Calculated properties

Hf5BN4 (I4/m), point defect Se_N, site fraction 1/12 by DFT-r2SCAN => DOS near EF (about ±0.4 eV) 0.254 states/eV per atom
mcbirneyite (copper(II) orthovanadate), point defect Ir_V, site fraction 1/4 by DFT-PBEsol (remark: doubtful: the moment doesn't fit the electron count, so bands are partly filled on this k-mesh) => DOS near EF (about ±0.4 eV) 0.439 states/eV per atom, spin polarisation of the electronic states near the Fermi level -8.37 %, net μ_spin per cell 1.184 Bohr magnetons, largest local spin magnetic moment μ_spin 0.475 Bohr magnetons
Pt3W (P63/mmc) by DFT-r2SCAN => DOS near EF (about ±0.4 eV) 0.568 states/eV per atom
YRh2Zn3 (P6/mmm), Al substituting for Zn, 1 in 18 by DFT-HSE06 => DOS near EF (about ±0.4 eV) 0.405 states/eV per atom